## Nb3MoAl2C2 in P3m1, V substituting for Nb (site 1 of 3), 1 in 12
hybrid DFT (HSE06) results
substitution energy: 0.31 eV

## tetragonal Pt5Ba2Si in I4mm, substitutional Pb on the Si site, substituted fraction x = 1/4
DFT-PBEsol results
substitution energy: 2.25 eV

## Pb2SnSe2Te in P-3m1, Cl substituting for Te, 1 in 4
DFT-PBEsol results
substitution energy: -0.65 eV

## soluble anhydrite (CaSO4) in P6422, substitutional Na on the Ca site, substituted fraction x = 1/6
DFT (r2SCAN) results
substitution energy: 5.89 eV

## MgPt2 in I41/amd, Pb substituting for Mg, 1 in 8
r2SCAN+rVV10 results
remark: doubtful
substitution energy: 1.79 eV

## orthorhombic Al4Ga3CuBa2 in C222, substitutional Tl on the Ga site (5-fold site), substituted fraction x = 1/9
hybrid DFT (HSE06) results
substitution energy: 0.56 eV

## cubic Zr7Te in Fm-3m, substitutional Br on the Te site, substituted fraction x = 1/4
PET-MAD-S 1.6 (machine-learned potential) results
substitution energy: 2.01 eV

## monoclinic PdEuKO3 in C2/m, substitutional Pb on the Eu site, substituted fraction x = 1/6
DFT-PBEsol results
substitution energy: 5.29 eV

## trigonal HgTe in P3221, substitutional Al on the Hg site, substituted fraction x = 1/12
hybrid DFT (HSE06) results
remark: doubtful: it includes the strain energy of another functional's geometry
substitution energy: 0.09 eV

## V4CrMn3 in P4/mmm, W substituting for Cr, 1 in 4
DFT-PBEsol results
substitution energy: 0.56 eV

## CuBC4N4 in P-43m, Ga substituting for N, 1 in 16
hybrid DFT (HSE06) results
substitution energy: 4.18 eV

## triclinic Sn3Nb2S6Se4 in P1, substitutional Ta on the Sn site (next to 4 S and 2 Se), substituted fraction x = 1/6
HSE06+D3(BJ) results
remark: doubtful: it includes the strain energy of another functional's geometry
substitution energy: -1.30 eV

## TaPdCu4 in F-43m, Ag substituting for Pd, 1 in 4
BLYP results
remark: doubtful: it includes the strain energy of another functional's geometry
substitution energy: 1.11 eV

## Ir2NiGa in Fm-3m, Fe substituting for Ir, 1 in 16
DFT-PBEsol results
substitution energy: -0.18 eV

## tetragonal SnPd5P in P4/mmm, substitutional Ge on the Sn site, substituted fraction x = 1/4
r2SCAN+SOC results
substitution energy: 0.69 eV

## tetragonal PdSe in P42/m, substitutional Ca on the Pd site (site 2 of 3), substituted fraction x = 1/16
DFT-PBEsol results
substitution energy: -2.42 eV

## trigonal Al5InP4Sb2 in P3m1, substitutional Te on the Sb site (next to 1 Al and 3 In), substituted fraction x = 1/6
DFT (r2SCAN) results
substitution energy: 0.01 eV

## monoclinic ZnSn2Mg3O6 in Pm, substitutional F on the O site (next to 1 Mg and 3 Sn), substituted fraction x = 1/24
HSE06+D3(BJ) results
remark: doubtful: it includes the strain energy of another functional's geometry
substitution energy: 0.26 eV

## B8 AlP, substitutional O on the P site, substituted fraction x = 1/24
hybrid DFT (HSE06) results
remark: doubtful: it includes the strain energy of another functional's geometry
substitution energy: -3.12 eV

## tetragonal CoTaZrSi2 in I-4m2, substitutional Fe on the Co site, substituted fraction x = 1/5
DFT (r2SCAN) results
remark: doubtful
substitution energy: 0.05 eV

## zinc blende MgSe, substitutional Sb on the Mg site, substituted fraction x = 1/27
r2SCAN+D4 results
remark: doubtful: it includes the strain energy of another functional's geometry
substitution energy: 5.02 eV

## Pd6Cu2Ge in C2/m, Ga substituting for Ge, 1 in 4
PET-OMat-S (machine-learned potential) results
substitution energy: -0.36 eV

## orthorhombic Al5Ga3P5Sb3 in Pmm2, substitutional Si on the Al site (site 2 of 5), substituted fraction x = 1/10
DFT-PBEsol results
remark: doubtful
substitution energy: 1.23 eV

## trigonal MoNb2Se2Te4 in P3m1, substitutional Cl on the Se site (site 1 of 2), substituted fraction x = 1/8
hybrid DFT (HSE06) results
remark: doubtful: it includes the strain energy of another functional's geometry
substitution energy: 0.67 eV

## hexagonal Sc4SbS3 in P63/mmc, substitutional Pb on the Sb site, substituted fraction x = 1/6
DFT-PBEsol results
substitution energy: 1.07 eV

## hexagonal Al2Cu3Ti in P63/mmc, substitutional Zn on the Al site, substituted fraction x = 1/12
DFT-PBEsol results
substitution energy: 0.53 eV

## rhombohedral Sb2Se2Te in R-3m, substitutional Pd on the Sb site, substituted fraction x = 1/14
r2SCAN+rVV10 results
remark: doubtful
substitution energy: 0.38 eV

## Zr6SiSb2 in P31m, Ta substituting for Zr (12-fold site), 1 in 18
WC results
remark: doubtful: it includes the strain energy of another functional's geometry
substitution energy: 0.93 eV

## rhombohedral CdZnTe2 in R3m, substitutional Sb on the Zn site, substituted fraction x = 1/7
rev-vdW-DF2 results
remark: doubtful: it includes the strain energy of another functional's geometry
substitution energy: 2.09 eV

## triclinic Sn3Ti2SSe9 in P1, substitutional P on the Se site (site 6 of 9), substituted fraction x = 1/18
r2SCAN+D3(BJ) results
remark: doubtful: it includes the strain energy of another functional's geometry
substitution energy: 1.76 eV

## hexagonal Pt5Fe in P-62m, substitutional Zn on the Fe site, substituted fraction x = 1/6
DFT (r2SCAN) results
substitution energy: -0.06 eV

## CaYAgIn in F-43m, Pb substituting for In, 1 in 8
PET-OMAD-S (machine-learned potential) results
substitution energy: -0.39 eV